DFT results

r2SCAN+rVV10 gives tetragonal Bi2Ba5OTe (P4/mmm) a V/N of 38.8 Å³/atom.